formula & space group & case & method & remark & top zone-centre optical mode [cm^-1] & experiment \\
\hline
triclinic BaCl4 & #2 & - & r2SCAN meta-GGA & without LO-TO splitting & 410 & - \\
monoclinic LaSr2AgSe4 & #10 & - & HSE06 hybrid DFT & without LO-TO splitting & 175 & - \\
cubic AlAu2Ce & #225 & - & PET-OMat-S (machine-learned potential) & without LO-TO splitting & 159 & - \\
tetragonal Pt2OsV & #123 & - & PET-OMat-S (machine-learned potential) & without LO-TO splitting & 200 & - \\
tetragonal CoCdOS & #129 & - & DFT (PBEsol) & without LO-TO splitting & 539 & - \\
Zr3GeO8 & P-43m & - & HSE06 hybrid DFT & without LO-TO splitting & 769 & - \\
tetragonal ordered InP0.8Sb0.2 & #119 & -3% (001) biaxial strain & DFT-LDA & without LO-TO splitting & 344 & - \\
tetragonal NiRuW2 & #123 & - & DFT (PBEsol) & without LO-TO splitting & 241 & - \\
tetragonal In3AsSb2 & #115 & - & DFT (PBEsol) & without LO-TO splitting & 200 & - \\
rhombohedral InPd2La & #166 & - & HSE06 hybrid DFT & without LO-TO splitting & 167 & - \\
orthorhombic Na2ZnCl4 (sodium tetrachlorozincate) & #65 & - & r2SCAN meta-GGA & without LO-TO splitting & 237 & - \\
monoclinic Sr3Ba3As2PBr3 & #8 & +3.6% (010) biaxial strain & r2SCAN meta-GGA & without LO-TO splitting & 213 & - \\
hexagonal PbSn2Si & #187 & - & HSE12s & without LO-TO splitting & 421 & - \\
orthorhombic Mg2BaSb2 & #70 & - & PET-OMAD-S (machine-learned potential) & without LO-TO splitting & 275 & - \\
SnPb2SSe2 & P-3m1 & - & MACE-MPA-0 (machine-learned potential) & without LO-TO splitting & 205 & - \\
tetragonal CuCo2MnN & #123 & - & DFT (PBEsol) & without LO-TO splitting & 598 & - \\
Tl2PBi & I-42d & - & MACE-MPA-0 (machine-learned potential) & without LO-TO splitting & 246 & - \\
monoclinic Nb2O5 (diniobium pentoxide) & #12 & - & r2SCAN meta-GGA & without LO-TO splitting & 968 & highest zone-centre phonon 995 cm⁻¹ (N, 298 K) \\
cubic SnAgCa2 & #225 & - & DFT (PBEsol) & without LO-TO splitting & 188 & - \\
orthorhombic Pd2W & #71 & +1% (001) biaxial strain & r2SCAN meta-GGA & without LO-TO splitting & 224 & - \\
rhombohedral SnCd3SeTe3 & #160 & - & DFT (PBEsol) & without LO-TO splitting & 158 & - \\
Ta4Cr & R-3m & - & r2SCAN meta-GGA & without LO-TO splitting & 227 & - \\
monoclinic Pt3TeS5 & #8 & ε = +3% along [010], all other strain components zero & r²SCAN+D3(BJ) & without LO-TO splitting & 355 & - \\
CsBrCl2 & P63/mmc & - & PET-MAD-S 1.6 (machine-learned potential) & doubtful: it relaxed to a cell whose proportions differ from the given one's by over 8%; without LO-TO splitting & 277 & - \\